Calculated properties

CdGa4As4Se (R3m) by HSE06 → volume 24 Å³ per atom
Y3MoO6 (R-3) by r2SCAN+U → density 5.35 g/cm³, energy above competing phases -6 meV/atom
monoclinic PbY2Te4(001) slab (#10) by r2SCAN+rVV10 → ionization potential 4.6 eV
monoclinic K3Ca2SbO6 (#12) by r2SCAN0 → energy of formation -2.2 eV per atom
orthorhombic MgCr2B6 (#71) by r²SCAN → net moment 0.0 μB per atom
tetragonal Pd21Ge8 (#88) by r2SCAN+rVV10 → energy of formation -0.5 eV per atom
orthorhombic Lu7Pd2Te2 (#44) by r2SCAN+rVV10 → net moment 0.0 μB per atom
calcium ferrite-type strontium scandate, temperature: 300, grain: 20, mass of: Sr, mass: 40.1 by Boltzmann equation in r2SCAN, with Sr's mass set to 40.1 → mean lattice thermal conductivity in grains of 20 nm at 300 K by the Boltzmann equation in r2SCAN, with one element's mass changed 4.36 W/(m K)
Ba3Au4Sn4 (Immm), (114) surface by r²SCAN → work function 3.4 eV
CaTa2Ru3 (P-3m1) by r²SCAN → bulk modulus 184 GPa
monoclinic ZrV3O9 (#15) by a symmetry test for piezoelectricity → largest coupling of a longitudinal thickness vibration 0.0 %, largest longitudinal piezoelectric strain coefficient 0.0 pC/N, size of the longitudinal piezoelectric coefficient d along c 0.0 pC/N, largest longitudinal piezoelectric stress coefficient 0.00 C/m², largest transverse coefficient e31,f of a clamped film 0.00 C/m², largest longitudinal piezoelectric voltage coefficient 0.0 mV m/N
rhombohedral TiNb3O6 (#148) by r²SCAN → shear modulus 80 GPa, Young's modulus 206 GPa